DFT results

1. HgCd3S3Te (P1): HSE06 lattice constant a 4.291 Å, unit-cell parameter b 7.430 Å, unit-cell edge length c 8.218 Å, D_calc 5.662 g/cm^3, average nearest-neighbor distance 2.590 Å, mean nearest-neighbour (NN) distance of mercury for a coordination number of 4 2.646 Å
2. Pd2RuSc3 (P4/mmm), (110) surface plane, 9.1 Å film: r²SCAN γ_surf 1.61 J m⁻²
3. SnPtNb14 (Cmmm), neutral vacant Nb site (site 3 of 6), 32-atom cell: HSEsol D(E) averaged from about 0.4 eV below to about 0.4 eV above EF 0.833 states/eV per atom
4. MgCs2Cl4 (I4/mmm), (001) surface plane, 8.4 Å film: r²SCAN ionization energy 5.97 eV
5. ZnCdMg2Se4 (P3m1), Sb dopant on a Cd site, 1 in 4: r²SCAN+D3(BJ) ΔE_sub 3.03 eV
6. Au5PdCa6 (C2/m), Zr dopant on a Ca site (next to 6 Au and 2 Pd), 1 in 18: PBEsol ΔE_sub 0.24 eV
7. Al5NiCo2Ru2 (R-3m), (11-20) surface plane, 8.2 Å film: LDA work function Φ 5.04 eV
8. GeSb2Se2Te2 (Cm), Bi dopant on a Te site (next to 3 Ge and 3 Sb), 1 in 12: r²SCAN+rVV10 ΔE_sub 0.65 eV
9. Li2ZrCoCu2Al3 (Amm2): PET-OMat-S (machine-learned potential) Debye temperature derived from elastic moduli 348.2 K
10. KSO4 (P-1), neutral O interstitial, 24-atom cell, from the pure elements: SevenNet-0 (machine-learned potential) (remark: doubtful: it relaxed to a cell whose proportions differ from the given one's by over 8%) formation energy E_f 0.88 eV
11. Rh4Ir (R-3m): PET-OMAD-S (machine-learned potential) mean atomic volume 13.6 A^3/atom
12. Au3TiMg2 (P4/mmm), (101) surface plane, 12.1 Å film: r²SCAN work function Φ 3.97 eV
13. MnY2S4 (Cmc21), neutral vacant Y site (7-fold site), 28-atom cell: r²SCAN (remark: not the ground state) average outward breathing displacement of the defect's nearest neighbours 0.174 Å, largest displacement magnitude among host-lattice atoms 0.394 Å
14. Mo9W2 (C2/m): EAM (force field) (remark: without LO-TO splitting) ω_max(Γ) 278 cm-1
15. Ta4NbC4 (I4/m), S substituting for C, 1 in 16: HSE06 (remark: doubtful: it includes the strain energy of another functional's geometry) ΔE_sub 1.79 eV
16. Al2Sc2La (P4/mbm): HSE06 D(E) averaged from about 0.2 eV below to about 0.2 eV above EF 0.594 states/eV per atom
17. Ga4InPAs4 (Imm2), (010) surface plane, 6.0 Å film: PBEsol conduction band minimum below the vacuum level 4.89 eV
18. InAu4Pd, (100)-oriented slab, about 9 Å thick (on the ordered crystal's own axes), with Ni for the outermost Au: PBEsol average nearest-neighbor distance 2.511 Å, distance between the outermost atomic planes 6.229 Å, shortest interatomic distance between a substituted site and the remainder of the film 2.460 Å
19. AgNbGe2 (P4/nmm): PBEsol+DMFT long-time d-shell moment in the paramagnet (maximum over sites) 0.045 μ_B, largest equal-time local magnetic moment of any d shell 1.725 μ_B, mass enhancement m*/m 1.075
20. Hf2Y4As5P (Cm): PET-OMat-S (machine-learned potential) VRH shear modulus G 56.92 GPa, Young's modulus (Voigt–Reuss–Hill average) 141.2 GPa, highest Γ-point phonon frequency of the simulation cell 290.8 cm-1, ΔH_mix relative to Y2HfP3 (P-3m1) and Y2HfAs3 (P-3m1) -0.149 meV atom⁻¹, ν_VRH 0.240, polycrystalline P-wave velocity 4.919 km/s
21. In6Co (P4/mmm), Ga dopant on an In site (site 1 of 3), 1 in 24: PET-MAD-S 1.6 (machine-learned potential) ΔE_sub 0.19 eV
22. CdMgS2 (Cm): PBEsol ΔEf -1.02 eV atom⁻¹
23. ScLa3O6 (Amm2), (010) surface plane, 14.0 Å film: HSE12s+SOC (remark: doubtful: the cell's symmetry or starting geometry may have kept it from a lower structure) calculated minimum direct band gap 3.894 eV
24. ReWTaS6, Cl dopant on a S site (next to 1 Re and 2 W) in a sheet, 1 in 30: TM net magnetic moment of the simulation cell (spin only) 1 μ_B, max. atomic spin moment ms 0.668 μ_B
25. Sr2As3P3 (Cm): r²SCAN ΔEf -0.72 eV atom⁻¹
26. Nb7TaN5 (Amm2): r²SCAN D(E) averaged from about 0.4 eV below to about 0.4 eV above EF 0.508 states/eV per atom
27. CrK3O8 (I-42m): PBEsol+SOC max. atomic spin moment ms 1.097 μ_B, magnitude of the largest atomic orbital magnetic moment 0.029 μ_B
28. MoW5 (P4/mmm), (110) surface plane, 8.9 Å film: PET-OMAD-S (machine-learned potential) γ_surf 3.40 J m⁻²
29. LaAl3O6 (C2/c), (001) surface, 5.4 Å film: MACE-MPA-0 (machine-learned potential) γ_surf 1.17 J m⁻²
30. Ca5LaN4 (C2/m), (100) surface, 7.6 Å film: PBEsol work function Φ 3.13 eV
31. NiMg2S3O (Amm2): HSE06 (remark: doubtful: it includes the strain energy of another functional's geometry) ΔH_mix relative to Mg2NiO4 (Cmmm) and Mg2NiS4 (Cmmm) 109.9 meV atom⁻¹
32. RhCoLa2O6 (R-3), (11-20) surface plane, 11.2 Å film: PBEsol calculated E_gap 0.00 eV